Within r2SCAN+rVV10, tetragonal CrMo4(110) (I4/m, tetragonal) (9.7 Å film) is found to have a density of electronic states g(E) within roughly 0.2 eV on either side of the Fermi level of 0.851 states/eV per atom. orthorhombic In6Au2Pd(001) (Immm, orthorhombic) (6.9 Å film) was studied in r2SCAN, where its density of electronic states g(E) within roughly 0.2 eV on either side of the Fermi level equals 0.460 states/eV per atom. trigonal NiPd2Sb6(10-10) (P-31m, trigonal) (5.7 Å film) was studied in r2SCAN (remark: doubtful), where its density of electronic states g(E) within roughly 0.2 eV on either side of the Fermi level equals 0.463 states/eV per atom. Within HSE06, the (111) surface of Mn3Rh (Pm-3m) (4.1 Å film) is found to have a density of electronic states g(E) within roughly 0.2 eV on either side of the Fermi level of 0.861 states/eV per atom.